| Formula | Symmetry | System | Method | Remark | Result |
|---|---|---|---|---|---|
| GaAl5P3As3 | Pm | neutral As vacancy (site 1 of 3), 24-atom cell | LDA | doubtful | net spin magnetic moment per cell 0.001 μB; maximum local spin moment 0.000 μB |
| monoclinic K₂H₂MnOF₅ | P2₁/m | O-site P, substitution level 1/4 | r²SCAN | not the ground state | net spin magnetic moment per cell 17 μB; maximum local spin moment 3.425 μB |
| In2CrMnO6 | P1 | P substituting for O (site 4 of 6), 1 in 18 | r²SCAN | - | net spin magnetic moment per cell 20 μB; maximum local spin moment 3.506 μB |
| epsilon-MoO₃ | - | Mo-site Y, substitution level 1/8 | r²SCAN | - | net spin magnetic moment per cell 3 μB; maximum local spin moment 1.556 μB |
| orthorhombic CaGe₂O₅ | - | Ca-site Na, substitution level 1/4 | PBEsol | - | net spin magnetic moment per cell 1 μB; maximum local spin moment 0.150 μB |
| cubic RuPd₇ | Fm-3m | Ru-site Mo, substitution level 1/4 | r²SCAN | doubtful: a missing or small moment may come from starting with too little spin, or none | net spin magnetic moment per cell 0.004 μB; maximum local spin moment 0.000 μB |
| rhombohedral KSbP₂O₈ | R-3 | O-site N (4-fold site), substitution level 1/32 | TASK | - | net spin magnetic moment per cell 1 μB; maximum local spin moment 0.614 μB |
| argyrodite Li₆PO₅Br | - | neutral P vacancy, periodic cell with 52 atoms | PBEsol+SOC | - | net spin magnetic moment per cell 4.998 μB; maximum local spin moment 0.982 μB; maximum absolute site-resolved orbital moment m_orb 0.019 μB |
| CsLaTe2 | R-3m | neutral Te vacancy, 28-atom cell | TM | doubtful: the moment doesn't fit the electron count, so bands are partly filled on this k-mesh | net spin magnetic moment per cell 0.760 μB; maximum local spin moment 0.040 μB |
| Ru2Ge3 | P-4c2 | W substituting for Ru (site 1 of 3), 1 in 16 | r²SCAN | - | net spin magnetic moment per cell 1.926 μB; maximum local spin moment 0.724 μB |
| tetragonal Hf₃GeO₈ | I-42m | Hf-site Sc (8-fold site), substitution level 1/12 | PBEsol | doubtful | net spin magnetic moment per cell 0.246 μB; maximum local spin moment 0.011 μB |
| eldfellite (NaFeS₂O₈) | - | neutral S vacancy, periodic cell with 36 atoms | r²SCAN+rVV10 | not the ground state | net spin magnetic moment per cell 15 μB; maximum local spin moment 4.058 μB |
| YAlO3 | Pnma | Hg substituting for Al, 1 in 8 | PBEsol | - | net spin magnetic moment per cell 1 μB; maximum local spin moment 0.242 μB |
| spinel Mg₂GeO₄ | - | Ge-site B, substitution level 1/8 | HISS | - | net spin magnetic moment per cell 1 μB; maximum local spin moment 0.197 μB |
| monoclinic MgCd₄S₃Se₂ | Cm | Cd-site Bi (next to 4 Se), substitution level 1/12 | rev-vdW-DF2 | doubtful: the moment doesn't fit the electron count, so bands are partly filled on this k-mesh | net spin magnetic moment per cell 0.877 μB; maximum local spin moment 0.267 μB |
| monoclinic CsKIn₂I₄ | P2/m | neutral I vacancy (next to 1 Cs, 3 In and 2 K), periodic cell with 32 atoms | PBEsol | - | net spin magnetic moment per cell 1 μB; maximum local spin moment 0.144 μB |